DFT results

Crystal & Space group & System & Theory & N(E) within ~0.4 eV of E$_{F}$ [states/eV per atom] \\
\hline
LiBa$_{5}$Nb$_{4}$O$_{15}$ & No. 166 & neutral missing Ba atom ($\mathrm{v_{Ba}}$) (site 1 of 3), cell size N$_{atoms}$ = 25 & DFT (PBEsol) & 0.453 \\